DFT results

## aluminum-doped 4H-SiC with a doping concentration of 10^18.9 cm⁻³, grown at 2200 °C and anion share 0.8
VASP (PBEsol with hybrid band edges) results
log10 hole carrier concentration (cm-3): 16.54
log10 of the solid solubility limit in atoms/cm³: 20.33
supersaturation (μ − μ$_{sat}$): -1.17 eV

## GaAs containing 10^19 Be atoms/cm³, grown at 1000 °C and anion richness 0.7 (0 = anion-poor, 1 = anion-rich)
Our DFT code (r²SCAN) results
log10 hole carrier concentration (cm-3): 19.00
log10 of the number of compensating elementary charges per cm³: 15.26
log10 of the solid solubility limit in atoms/cm³: 20.72
supersaturation (μ − μ$_{sat}$): -0.978 eV